cubic Nb<sub>6</sub>AlSb [Pm-3, #200] ([111] axis strained uniaxially by +1%) was studied in GGA-PBE, where its a-axis lattice constant equals 5.250 Å, its crystallographic density D<sub>x</sub> equals 8.104 g cm⁻³, its avg. NN distance r<sub>NN</sub> equals 2.662 Å, its d<sub>min</sub>(Sb–first shell) equals 2.946 Å, its distance from Sb to its farthest first-shell neighbor equals 2.949 Å and its ⟨ε<sub>⊥</sub>⟩ equals -0.392 %. Within GGA-PBEsol, tetragonal Zr<sub>2</sub>GeSiS<sub>2</sub> [P-4m2, #115] is found to have an a-axis lattice constant of 3.560 Å, a cell parameter along the c axis of 7.990 Å, a crystallographic density D<sub>x</sub> of 5.695 g cm⁻³, an avg. NN distance r<sub>NN</sub> of 2.610 Å, a d<sub>min</sub>(Ge–first shell) of 2.517 Å and a distance from Ge to its farthest first-shell neighbor of 2.819 Å. Within GGA-PBEsol, NiPd2In [F-43m] (at 4 GPa) is found to have an a-axis lattice constant of 6.133 Å, a crystallographic density D<sub>x</sub> of 11.12 g cm⁻³, an avg. NN distance r<sub>NN</sub> of 2.656 Å, a d<sub>min</sub>(Pd–first shell) of 2.656 Å, a distance from Pd to its farthest first-shell neighbor of 2.656 Å and a volume strain ε<sub>V</sub> of -2.179 %. monoclinic Li<sub>2</sub>HfWO<sub>6</sub> [C2, #5] was studied in GGA-PBE, where its a-axis lattice constant equals 5.120 Å, its lattice constant b equals 9.791 Å, its cell parameter along the c axis equals 5.130 Å, its crystallographic density D<sub>x</sub> equals 6.220 g cm⁻³, its avg. NN distance r<sub>NN</sub> equals 1.979 Å and its β (conventional cell) equals 101.4 degrees. Within GGA-PBEsol, hexagonal CsLiTe<sub>2</sub> [P6<sub>3</sub>/mmc, #194] (P = 1.5 GPa) is found to have an a-axis lattice constant of 4.672 Å, a cell parameter along the c axis of 15.01 Å, a crystallographic density D<sub>x</sub> of 4.624 g cm⁻³, an avg. NN distance r<sub>NN</sub> of 3.024 Å and a ⟨d<sub>NN</sub>⟩ (Cs site, 6-fold coordination) of 3.600 Å. Dy₂NdFe₉Al₆ [No. 191] was studied in GGA-PBE, where its a-axis lattice constant equals 8.928 Å and its cell parameter along the c axis equals 4.077 Å. Within GGA-PBE, FeCo2CSn [P4/mmm] is found to have an a-axis lattice constant of 3.843 Å, a cell parameter along the c axis of 3.890 Å, a crystallographic density D<sub>x</sub> of 8.798 g cm⁻³, an avg. NN distance r<sub>NN</sub> of 2.086 Å, a d<sub>min</sub>(Co–first shell) of 1.922 Å and a distance from Co to its farthest first-shell neighbor of 1.922 Å. monoclinic In<sub>2</sub>Ga<sub>2</sub>NAs<sub>3</sub> [Pm, #6] ((100) plane strained biaxially by -0.5%) was studied in GGA-PBEsol, where its a-axis lattice constant equals 6.552 Å, its lattice constant b equals 3.850 Å, its cell parameter along the c axis equals 6.865 Å, its crystallographic density D<sub>x</sub> equals 5.830 g cm⁻³, its avg. NN distance r<sub>NN</sub> equals 2.287 Å and its d<sub>min</sub>(In–first shell) equals 2.178 Å. Within GGA-PBE, Ag2CdTl [Pmm2] (-1% uniaxial strain along [100]) is found to have an a-axis lattice constant of 3.248 Å, a lattice constant b of 4.862 Å, a cell parameter along the c axis of 5.403 Å, a crystallographic density D<sub>x</sub> of 10.36 g cm⁻³, an avg. NN distance r<sub>NN</sub> of 3.006 Å and a d<sub>min</sub>(Cd–first shell) of 2.979 Å. monoclinic In<sub>3</sub>AlSb<sub>2</sub>As<sub>2</sub> [C2, #5] ((100) plane strained biaxially by -1.6%) was studied in r²SCAN, where its a-axis lattice constant equals 13.98 Å, its lattice constant b equals 6.136 Å, its cell parameter along the c axis equals 6.128 Å, its crystallographic density D<sub>x</sub> equals 5.355 g cm⁻³, its avg. NN distance r<sub>NN</sub> equals 2.583 Å and its d<sub>min</sub>(In–first shell) equals 2.643 Å. Within PBE+D3(BJ), monoclinic W<sub>2</sub>MoS<sub>3</sub>Se<sub>3</sub> [Cm, #8] ((001) plane strained biaxially by +0.8%) is found to have an a-axis lattice constant of 12.69 Å, a lattice constant b of 3.244 Å, a cell parameter along the c axis of 9.715 Å, a crystallographic density D<sub>x</sub> of 7.796 g cm⁻³, an avg. NN distance r<sub>NN</sub> of 2.445 Å and a d<sub>min</sub>(Se–first shell) of 2.531 Å. orthorhombic ZrTiSi<sub>2</sub> [Pmn2<sub>1</sub>, #31] ((001) plane strained biaxially by -0.5%) was studied in GGA-PBEsol, where its a-axis lattice constant equals 3.683 Å, its lattice constant b equals 6.664 Å, its cell parameter along the c axis equals 5.152 Å, its crystallographic density D<sub>x</sub> equals 5.128 g cm⁻³, its avg. NN distance r<sub>NN</sub> equals 2.520 Å and its d<sub>min</sub>(Si–first shell) equals 2.421 Å. In the lab, MgTiO3 (R-3) shows a = 5.054, c = 13.905 Å (geikielite, powder, 298 K, after cooling from 890 C, X-ray diffraction) and a density of 3.85 g/cm³ (hexagonal, 298 K). Within GGA-PBEsol, geikielite (MgTiO3) [R-3] is found to have an a-axis lattice constant of 5.050 Å, a cell parameter along the c axis of 13.85 Å, a crystallographic density D<sub>x</sub> of 3.913 g cm⁻³ and an avg. NN distance r<sub>NN</sub> of 1.901 Å. Within GGA-PBEsol, trigonal In<sub>4</sub>Al<sub>2</sub>P<sub>3</sub>Sb<sub>3</sub> [P3m1, #156] ([0001] axis strained uniaxially by +0.75%) is found to have an a-axis lattice constant of 4.292 Å, a cell parameter along the c axis of 21.24 Å, a crystallographic density D<sub>x</sub> of 4.761 g cm⁻³, an avg. NN distance r<sub>NN</sub> of 2.570 Å, a d<sub>min</sub>(P–first shell) of 2.368 Å and a distance from P to its farthest first-shell neighbor of 2.603 Å. monoclinic AgAl<sub>7</sub> [C2/m, #12] (P = 3 GPa) was studied in GGA-PBEsol, where its a-axis lattice constant equals 9.763 Å, its lattice constant b equals 5.637 Å, its cell parameter along the c axis equals 4.843 Å, its crystallographic density D<sub>x</sub> equals 3.913 g cm⁻³, its avg. NN distance r<sub>NN</sub> equals 2.794 Å and its ⟨d<sub>NN</sub>⟩ (Ag site, 12-fold coordination) equals 2.814 Å. orthorhombic HfTiSi<sub>2</sub> [Cmmm, #65] (P = 20 GPa) was studied in GGA-PBEsol, where its a-axis lattice constant equals 3.625 Å, its lattice constant b equals 4.121 Å, its cell parameter along the c axis equals 7.418 Å, its crystallographic density D<sub>x</sub> equals 8.469 g cm⁻³, its avg. NN distance r<sub>NN</sub> equals 2.559 Å and its d<sub>min</sub>(Si–first shell) equals 2.525 Å. As measured, MnPd3 (long-period Cu3Au-type superlattice, I4/mmm) has a = 3.87 Å (powder, neutron diffraction). D023 MnPd<sub>3</sub> [I4/mmm, #139] (spin polarization neglected) was studied in GGA-PBE, where its a-axis lattice constant equals 3.837 Å, its cell parameter along the c axis equals 15.42 Å, its crystallographic density D<sub>x</sub> equals 10.95 g cm⁻³ and its avg. NN distance r<sub>NN</sub> equals 2.703 Å. orthorhombic In<sub>3</sub>AsSb<sub>2</sub> [Imm2, #44] ((001) plane strained biaxially by +2.25%) was studied in GGA-PBEsol, where its a-axis lattice constant equals 4.615 Å, its lattice constant b equals 13.84 Å, its cell parameter along the c axis equals 6.195 Å, its crystallographic density D<sub>x</sub> equals 5.566 g cm⁻³, its avg. NN distance r<sub>NN</sub> equals 2.719 Å and its d<sub>min</sub>(In–first shell) equals 2.655 Å. In experiments on Te (hcp), the density is 6240 kg/m³. orthorhombic Te [Pmc2<sub>1</sub>, #26] was studied in GGA-PBE, where its a-axis lattice constant equals 3.161 Å, its lattice constant b equals 4.568 Å, its cell parameter along the c axis equals 9.222 Å and its crystallographic density D<sub>x</sub> equals 6.365 g cm⁻³. orthorhombic Ag<sub>6</sub>ZnSi [Pmm2, #25] ((001) plane strained biaxially by +1.5%) was studied in GGA-PBE, where its a-axis lattice constant equals 2.995 Å, its lattice constant b equals 9.277 Å, its cell parameter along the c axis equals 5.002 Å, its crystallographic density D<sub>x</sub> equals 8.851 g cm⁻³, its avg. NN distance r<sub>NN</sub> equals 2.797 Å and its d<sub>min</sub>(Zn–first shell) equals 2.767 Å. tetragonal La<sub>3</sub>FeAl<sub>2</sub>O<sub>9</sub> [P4/mmm, #123] was studied in GGA-PBEsol, where its a-axis lattice constant equals 3.773 Å, its cell parameter along the c axis equals 11.39 Å, its crystallographic density D<sub>x</sub> equals 6.870 g cm⁻³, its avg. NN distance r<sub>NN</sub> equals 2.041 Å, its d<sub>min</sub>(Al–first shell) equals 1.877 Å and its distance from Al to its farthest first-shell neighbor equals 1.886 Å. Within GGA-PBEsol, TiNbO4 [I-4m2] (+2.4% biaxial strain in the (001) plane) is found to have an a-axis lattice constant of 3.995 Å, a cell parameter along the c axis of 9.175 Å, a crystallographic density D<sub>x</sub> of 4.645 g cm⁻³, an avg. NN distance r<sub>NN</sub> of 1.996 Å, a d<sub>min</sub>(O–first shell) of 1.994 Å and a distance from O to its farthest first-shell neighbor of 2.020 Å. K4MnSi2O7 [P-1] was studied in PBE+U, where its a-axis lattice constant equals 6.308 Å, its lattice constant b equals 6.675 Å and its cell parameter along the c axis equals 6.943 Å. Within GGA-PBEsol, trigonal Zn<sub>8</sub>S<sub>5</sub>Se<sub>3</sub> [P3m1, #156] is found to have an a-axis lattice constant of 3.859 Å, a cell parameter along the c axis of 25.26 Å, a crystallographic density D<sub>x</sub> of 4.690 g cm⁻³ and an avg. NN distance r<sub>NN</sub> of 2.345 Å. Within GGA-PBE, NdCo₉Ga₄ [No. 140] is found to have an a-axis lattice constant of 7.978 Å and a cell parameter along the c axis of 11.73 Å. GeSi3O8 [Fmm2] (at 6 GPa) was studied in r²SCAN, where its a-axis lattice constant equals 5.286 Å, its lattice constant b equals 12.51 Å, its cell parameter along the c axis equals 12.72 Å, its crystallographic density D<sub>x</sub> equals 2.251 g cm⁻³, its avg. NN distance r<sub>NN</sub> equals 1.593 Å and its d<sub>min</sub>(Si–first shell) equals 1.574 Å. HgCuAs [P4/nmm] (at 3 GPa) was studied in GGA-PBE, where its a-axis lattice constant equals 3.892 Å, its cell parameter along the c axis equals 7.254 Å, its crystallographic density D<sub>x</sub> equals 10.25 g cm⁻³, its avg. NN distance r<sub>NN</sub> equals 2.491 Å, its d<sub>min</sub>(Hg–first shell) equals 2.752 Å and its distance from Hg to its farthest first-shell neighbor equals 2.860 Å. Measurements on SnTe (cubic, Fm-3m) at ambient pressure find a = 6.298 Å and a density of 6.451 g/cm³ (single crystal, 250 K). rock-salt SnTe [Fm-3m, #225] (P = 6 GPa) was studied in GGA-PBEsol, where its a-axis lattice constant equals 6.078 Å, its crystallographic density D<sub>x</sub> equals 7.288 g cm⁻³, its avg. NN distance r<sub>NN</sub> equals 3.039 Å, its d<sub>min</sub>(Sn–first shell) equals 3.039 Å, its distance from Sn to its farthest first-shell neighbor equals 3.039 Å and its volume strain ε<sub>V</sub> equals -9.641 %. When unstrained CsO2 (I4/mmm) is measured, the density is 3.77 g/cm³ (292 K, pycnometry in toluene). When unstrained CsO2 (tetragonal, I4/mmm) is measured, a = 6.293 Å. tetragonal CsO<sub>2</sub> [I4/mmm, #139] ((001) plane strained biaxially by -2.4%) was studied in GGA-PBEsol, where its a-axis lattice constant equals 4.219 Å, its cell parameter along the c axis equals 7.174 Å, its crystallographic density D<sub>x</sub> equals 4.288 g cm⁻³, its avg. NN distance r<sub>NN</sub> equals 1.865 Å, its d<sub>min</sub>(Cs–first shell) equals 2.917 Å and its distance from Cs to its farthest first-shell neighbor equals 3.058 Å. trigonal Zr<sub>3</sub>CN<sub>2</sub> [P-3m1, #164] ([1-100] axis strained uniaxially by +0.75%) was studied in GGA-PBEsol, where its a-axis lattice constant equals 3.269 Å, its cell parameter along the c axis equals 7.922 Å, its crystallographic density D<sub>x</sub> equals 7.137 g cm⁻³, its avg. NN distance r<sub>NN</sub> equals 2.283 Å, its d<sub>min</sub>(Zr–first shell) equals 2.273 Å and its distance from Zr to its farthest first-shell neighbor equals 2.336 Å. Within r²SCAN, tetragonal SrAl<sub>2</sub>PbO<sub>6</sub> [P4/mmm, #123] (P = 6 GPa) is found to have an a-axis lattice constant of 3.746 Å, a cell parameter along the c axis of 7.384 Å, a crystallographic density D<sub>x</sub> of 7.129 g cm⁻³, an avg. NN distance r<sub>NN</sub> of 2.009 Å, a d<sub>min</sub>(Pb–first shell) of 2.569 Å and a distance from Pb to its farthest first-shell neighbor of 2.649 Å. Within GGA-PBE, PdNi [R-3m] is found to have an a-axis lattice constant of 2.699 Å, a cell parameter along the c axis of 12.71 Å, a crystallographic density D<sub>x</sub> of 10.26 g cm⁻³, an avg. NN distance r<sub>NN</sub> of 2.629 Å, a d<sub>min</sub>(Pd–first shell) of 2.629 Å and a distance from Pd to its farthest first-shell neighbor of 2.699 Å.